Computed values

tetragonal ZrIrIn5 (P4/mmm, #123), Y_{Zr} defect, 1 of 4 replaced
functional: DFT-PBEsol
density of states within about 0.4 eV of the Fermi energy: 0.416 states/eV per atom

PdAuSn (I4mm)
functional: mBEEF
density of states within about 0.4 eV of the Fermi energy: 0.357 states/eV per atom

Ru2Rh3Co5 (P3m1), Fe substituting for Co (site 5 of 5), 20% Fe
functional: hybrid DFT (HSE06)
density of states within about 0.4 eV of the Fermi energy: 0.523 states/eV per atom
spin polarization near EF: -10.38 %
total spin magnetic moment of the cell: 13.52 μB
largest atomic spin magnetic moment: 3.467 μB

Hf3Cu2Zn9 (C2/m)
functional: BEEF-vdW
density of states within about 0.4 eV of the Fermi energy: 0.475 states/eV per atom

rhombohedral Hf3Zr4N7 (R3, #146), Se_{N} defect (site 2 of 3), 1 of 14 replaced
functional: hybrid DFT (HSE06)
density of states within about 0.4 eV of the Fermi energy: 0.292 states/eV per atom

orthorhombic Mg3Au2Zn2 (Cmmm, #65), neutral Au_{Zn} defect, 28-site supercell
functional: hybrid DFT (HSE06)
remark: doubtful
density of states within about 0.4 eV of the Fermi energy: 0.230 states/eV per atom

cubic CrCo7 (Fm-3m, #225)
functional: AM05
remark: doubtful
density of states within about 0.4 eV of the Fermi energy: 1.285 states/eV per atom
spin polarization near EF: -56.34 %
largest atomic spin magnetic moment: 2.081 μB

rhombohedral LaYBiTe (R3m, #160)
functional: optB88-vdW
density of states within about 0.4 eV of the Fermi energy: 0.522 states/eV per atom

ZrTiN2 (I41/amd), neutral Ti-on-Zr antisite, 32-atom cell
functional: DFT (r2SCAN)
density of states within about 0.4 eV of the Fermi energy: 0.430 states/eV per atom

beta1-Cu3Al (Fm-3m), Li substituting for Cu (next to 4 Al and 4 Cu), 16.7% Li
functional: vdW-DF3-opt2
density of states within about 0.4 eV of the Fermi energy: 0.269 states/eV per atom

trigonal YGaGe (P3m1, #156)
functional: hybrid DFT (HSE06)
density of states within about 0.4 eV of the Fermi energy: 0.154 states/eV per atom

Mn4Ir7Ge6 (Im-3m), Re substituting for Mn, 1 in 8
functional: hybrid DFT (HSE06)
remark: not the ground state
density of states within about 0.4 eV of the Fermi energy: 0.273 states/eV per atom
spin polarization near EF: 15.19 %
total spin magnetic moment of the cell: 36.5 μB
largest atomic spin magnetic moment: 4.511 μB